DFT results

The (11-20) surface of Cd4ZnS4Se (R3m) (8.2 Å film) was studied in r2SCAN, where its surface energy equals 0.44 J/m^2. A (110) slab of BaAg$_{3}$Sb$_{2}$ (C2/m, #12) (13.2 Å film) was studied in r2SCAN+SOC (remark: doubtful: it includes the strain energy of another functional's geometry), where its surface energy equals 0.59 J/m^2. Within MEAM (force field), a (110) slab of AlN (P4$_{2}$/mnm, #136) (16.8 Å film) is found to have a surface energy of 1.64 J/m^2. Within r2SCAN, a (11$\bar{2}$0) slab of RbScS$_{2}$ (R$\bar{3}$m, #166) (9.5 Å film) is found to have a surface energy of 0.57 J/m^2. Within optPBE-vdW, a (001) slab of Zr$_{4}$TaN$_{4}$ (I4/m, #87) (6.9 Å film) (remark: doubtful: it includes the strain energy of another functional's geometry) is found to have a surface energy of 1.74 J/m^2. A (100) slab of Bi$_{2}$Se$_{3}$ (P2$_{1}$/m, #11) (14.4 Å film) was studied in mBEEF (remark: doubtful: it includes the strain energy of another functional's geometry), where its surface energy equals 0.10 J/m^2. Within r2SCAN, a (110) slab of AgCu$_{4}$ (P4/nmm, #129) (7.6 Å film) (remark: doubtful: this method may have relaxed the cell to another structure than the given one) is found to have a surface energy of 1.44 J/m^2. Within r2SCAN, a (100) slab of Sc$_{2}$MoSi$_{2}$ (P4/mbm, #127) (13.3 Å film) is found to have a surface energy of 2.34 J/m^2.